First-principles data

Task: estimate the r²SCAN with HSE06 band edges result for H vacancy in CsCa(N3)3·H2O [P-1] (site 2i at 0.03 0.54 0.31) (remark: further charges may be stable).
Answer: acceptor ionization energy (0/-) 2.38 eV and transition level ε(0/-) measured down from the CBM 3.03 eV

Task: estimate the HSE06 result for a Se-site vacancy (V_{Se}) in Sb₂Se₃ (diantimony triselenide) [C2/m, monoclinic] (4i position, fractional coordinates 0.12, 0, 0.96) (remark: further charges may be stable).
Answer: transition level ε(2+/0) measured from the VBM 0.57 eV and transition level ε(2+/0) measured down from the CBM 0.26 eV

Q: What does HSE06 give for the Ca-vacancy pair (Ca_{La}–V_{Al}) in rhombohedral lanthanum aluminium oxide [R3̄c, rhombohedral] (remark: the host may rearrange around Ca_La–v_Al(+1); a lower state of Ca_La–v_Al(+1) may be missing; the host may rearrange around Ca_La–v_Al(0); a level of Ca_La–v_Al may be missing)?
A: The transition level ε(+/0) measured from the VBM is 0.73 eV and the donor ionization energy (+/0) is 4.74 eV.

Task: estimate the HSE06 result for a Zn-site vacancy (V_{Zn}) in Zn₃BeSe₄ [P4̄3m, cubic] (remark: further charges may be stable).
Answer: transition level ε(2+/0) measured from the VBM 0.32 eV

Q: What does r²SCAN+rVV10 with HSE06 band edges give for interstitial O in Ba4Bi2O [I4mm] (remark: further charges may be stable)?
A: The transition level ε(0/2-) measured from the VBM is 0.15 eV.

Q: What does r2SCAN give for As on C's site next to P on C's site in C [Fd-3m] (remark: As_C–P_C(0) is lower with its parts further apart; As_C–P_C(-1) is lower with its parts further apart)?
A: The acceptor ionization energy (0/-) is 4.65 eV.

Q: What does r²SCAN with HSE06 band edges give for a Hf-on-Mg substitution (Hf_{Mg}) in MgO (magnesium monoxide) [Fm3̄m, cubic]?
A: The transition level ε(2+/+) measured from the VBM is 5.59 eV, the transition level ε(2+/+) measured down from the CBM is 0.95 eV, the transition level ε(+/0) measured from the VBM is 6.35 eV and the donor ionization energy (+/0) is 0.19 eV.

Q: What does HSE06 give for an O-site vacancy (V_{O}) in RbBiCr₄O₁₄ [P2₁/c, monoclinic] (at (0.13, 0.22, 0.87) on a 4e lattice site) (remark: further charges may be stable)?
A: The transition level ε(2+/+) measured from the VBM is 1.54 eV, the transition level ε(2+/+) measured down from the CBM is 1.88 eV, the transition level ε(+/0) measured from the VBM is 2.07 eV and the donor ionization energy (+/0) is 1.35 eV.

Task: estimate the r²SCAN+rVV10 with HSE06 band edges result for a Si-on-Al substitution (Si_{Al}) in CH₁₀AlFN₂O₆P₂ [Cmcm, orthorhombic].
Answer: transition level ε(+/0) measured from the VBM 6.13 eV, donor ionization energy (+/0) 1.21 eV, acceptor ionization energy (0/-) 6.13 eV and transition level ε(0/-) measured down from the CBM 1.21 eV

Q: What does HSE06 give for Se vacancy in Ag2BeGeSe4 [I-4]?
A: The transition level ε(2+/+) measured from the VBM is 0.27 eV, the transition level ε(2+/+) measured down from the CBM is 1.43 eV, the transition level ε(+/0) measured from the VBM is 0.34 eV and the donor ionization energy (+/0) is 1.36 eV.

Q: What does r²SCAN+rVV10 with HSE06 band edges give for an I-on-Te substitution (I_{Te}) in BaTe (barium monotelluride) [P6₃/mmc, hexagonal]?
A: The transition level ε(+/0) measured from the VBM is 1.87 eV and the donor ionization energy (+/0) is 0.14 eV.

Q: What does DD-RSH-CAM give for As on Ge's site in TlAlGeS3 [P21/m]?
A: The transition level ε(+/-) measured from the VBM is 0.75 eV and the transition level ε(+/-) measured down from the CBM is 0.46 eV.

Task: estimate the HSE06 result for a F-on-Te substitution (F_{Te}) in orthorhombic ruthenium ditelluride.
Answer: acceptor ionization energy (0/-) 0.33 eV and transition level ε(0/-) measured down from the CBM 0.75 eV

Task: estimate the r²SCAN with HSE06 band edges result for the N self-interstitial (Nᵢ) in CuAu-ordered Ga₀.₅Al₀.₅N (remark: further charges may be stable).
Answer: transition level ε(3+/2+) measured from the VBM 0.05 eV and transition level ε(3+/2+) measured down from the CBM 4.11 eV

Task: estimate the r²SCAN with HSE06 band edges result for a La-on-Ca substitution (La_{Ca}) in Ca₂BiGaO₆ [P2₁/c, monoclinic] (remark: further charges may be stable).
Answer: transition level ε(+/0) measured from the VBM 2.72 eV

Task: estimate the r²SCAN with HSE06 band edges result for an O-on-N substitution (O_{N}) in MgZrN₂ [R3̄m, rhombohedral] (remark: further charges may be stable).
Answer: transition level ε(+/0) measured from the VBM 2.04 eV